{"formula": "Ta₂O₅", "sg": "Cmcm", "case": "neutral missing Ta atom, 42-atom simulation cell", "xc": "DFT-r2SCAN", "remark": "doubtful", "net spin moment of the cell [μB]": 1}
{"formula": "Ti₃InN", "sg": "Pm3̄m", "case": "Sn-for-In substitution, substitution level 1/8", "xc": "DFT-PBEsol", "remark": "doubtful: the moment doesn't fit the electron count, so bands are partly filled on this k-mesh", "net spin moment of the cell [μB]": 1.596, "largest spin moment on one atom [μB]": 0.085}
{"formula": "BaMgTe₂O₇", "sg": "Ama2", "case": "As-for-O substitution (site 1 of 5), substitution level 1/28", "xc": "DFT-r2SCAN", "net spin moment of the cell [μB]": 1, "largest spin moment on one atom [μB]": 0.470}
{"formula": "KNbO₃", "sg": "P4mm", "case": "Co-for-Nb substitution, 25% Co doping", "xc": "DFT-PBEsol", "net spin moment of the cell [μB]": 1.999, "largest spin moment on one atom [μB]": 1.043}
{"formula": "HfTi₃Ni₄Si₄", "sg": "P4̄3m", "case": "neutral Ni on the Ti site, 24-atom simulation cell", "xc": "WC", "remark": "doubtful: the moment doesn't fit the electron count, so bands are partly filled on this k-mesh", "net spin moment of the cell [μB]": 3.597, "largest spin moment on one atom [μB]": 1.025}
{"formula": "Sr₄PbS₅", "sg": "I4/mmm", "case": "Sb-for-S substitution (next to 6 Sr), substitution level 1/25", "xc": "DFT-HSE06", "net spin moment of the cell [μB]": 1, "largest spin moment on one atom [μB]": 0.530}
{"formula": "Na₂CaSnBr₆", "sg": "R3", "case": "Hg-for-Na substitution (site 2 of 2), substitution level 1/6", "xc": "DFT-r2SCAN", "net spin moment of the cell [μB]": 1.001}
{"formula": "In₅Al₃P₃As₅", "sg": "Pm", "case": "neutral missing P atom (next to 1 Al and 3 In), 32-atom simulation cell", "xc": "DFT-PBEsol", "remark": "doubtful", "net spin moment of the cell [μB]": 0.180, "largest spin moment on one atom [μB]": 0.017}
{"formula": "UNiGa5", "sg": "P4/mmm", "case": "neutral Ni-on-Ga antisite (12-fold site), 28-atom cell", "xc": "BEEF-vdW", "remark": "not the ground state; doubtful", "net spin moment of the cell [μB]": 6.522}
{"formula": "Ba₂AuInO₄", "sg": "P4/mmm", "case": "neutral missing Au atom, 32-atom simulation cell", "xc": "DFT-PBEsol", "remark": "doubtful: the moment doesn't fit the electron count, so bands are partly filled on this k-mesh", "net spin moment of the cell [μB]": 0.778, "largest spin moment on one atom [μB]": 0.145}
{"formula": "double perovskite Sc₂MnNiO₆", "case": "neutral missing O atom (site 2 of 3), 40-atom simulation cell", "xc": "r²SCAN+rVV10", "remark": "not the ground state", "net spin moment of the cell [μB]": 20, "largest spin moment on one atom [μB]": 3.199}
{"formula": "La₃MnGaS₇", "sg": "P6₃", "case": "Se-for-S substitution (site 1 of 3), substitution level 1/14", "xc": "DFT-r2SCAN", "remark": "not the ground state", "net spin moment of the cell [μB]": 10, "largest spin moment on one atom [μB]": 4.412}
{"formula": "HfTiN₂O", "sg": "I4mm", "case": "vanadium-for-Ti substitution, substitution level 1/5", "xc": "DFT-r2SCAN", "net spin moment of the cell [μB]": 1, "largest spin moment on one atom [μB]": 0.881}
{"formula": "kesterite Cu₂ZnGeS₄", "case": "Pt-for-Zn substitution, substitution level 1/5", "xc": "DFT-PBEsol", "remark": "doubtful", "net spin moment of the cell [μB]": 0.266, "largest spin moment on one atom [μB]": 0.068}
{"formula": "SnGe₁₁Si₂", "sg": "Cm", "case": "neutral missing Ge atom (site 9 of 11), 42-atom simulation cell", "xc": "DFT-r2SCAN", "remark": "doubtful", "net spin moment of the cell [μB]": 0.209, "largest spin moment on one atom [μB]": 0.034}
{"formula": "ZnS", "sg": "P3m1", "case": "Sn-for-S substitution (site 8 of 8), 4.17% Sn doping", "xc": "DFT-r2SCAN", "net spin moment of the cell [μB]": 2, "largest spin moment on one atom [μB]": 0.371}
{"formula": "Cs₂Cu₂SSe", "sg": "Amm2", "case": "neutral Cu on the S site, 36-atom simulation cell", "xc": "MS-B86bl", "net spin moment of the cell [μB]": 1, "largest spin moment on one atom [μB]": 0.128}
{"formula": "orthorhombic perovskite ZnGeO₃", "case": "Cu-for-Zn substitution, substitution level 1/8", "xc": "DFT-r2SCAN", "net spin moment of the cell [μB]": 1, "largest spin moment on one atom [μB]": 0.684}
{"formula": "InGaSe₂", "sg": "P6̄m2", "case": "Pb-for-Ga substitution (next to 1 In and 3 Se), substitution level 1/12", "xc": "r²SCAN+D3(BJ)", "remark": "doubtful", "net spin moment of the cell [μB]": 0.333, "largest spin moment on one atom [μB]": 0.039}
{"formula": "In₂TiO₅", "sg": "Cmcm", "case": "N-for-O substitution (2-fold site), substitution level 1/30", "xc": "DFT-PBEsol", "net spin moment of the cell [μB]": 1, "largest spin moment on one atom [μB]": 0.549}
{"formula": "TiMo₂Se₂Te₄", "sg": "P3m1", "case": "Bi-for-Te substitution (site 2 of 4), substitution level 1/16", "xc": "rVV10", "remark": "doubtful: the moment doesn't fit the electron count, so bands are partly filled on this k-mesh", "net spin moment of the cell [μB]": 0.875, "largest spin moment on one atom [μB]": 0.103}
{"formula": "ZnO", "case": "Na-for-Zn substitution, substitution level 1/18", "xc": "DFT-r2SCAN", "remark": "doubtful", "net spin moment of the cell [μB]": 0.313, "largest spin moment on one atom [μB]": 0.023}
{"formula": "CrRh7", "sg": "Fm-3m", "case": "Mn substituting for Cr, 1 in 4", "xc": "DFT-r2SCAN", "remark": "doubtful", "net spin moment of the cell [μB]": 9.813}
{"formula": "ilmenite-type ZnTiO₃", "case": "C-for-O substitution, substitution level 1/24", "xc": "PBEsol+SOC", "net spin moment of the cell [μB]": 1.999, "largest spin moment on one atom [μB]": 0.672, "largest orbital moment on one atom, in size [μB]": 0.002}